Simulation summary

| Compound | System | Theory | Remark | Result |
|---|---|---|---|---|
| P-doped (10-13)[1-210] symmetric tilt GB in hcp Ru | solute at its minimum-energy site, area per solute 0.67 nm² | r²SCAN | - | shortest P-Ru distance from the solute 2.41 Å; Bader charge of the P solute -0.35 e; Voronoi volume of the P solute 13.6 Å³ |
| P segregant at the N-terminated Ru(0001)/TiN(111) coincidence interface | most stable site, solute coverage 1 atom per 1.01 nm², 16:13 coincidence cell, 13.9° rotation, TiN strained 0.3% and 0.3% | r²SCAN | an idealized interface, with no sites tried inside the TiN | shortest P-Ru distance from the solute 2.26 Å; shortest P-N distance from the solute 2.85 Å; Bader charge of the P solute -0.10 e; Voronoi volume of the P solute 13.1 Å³ |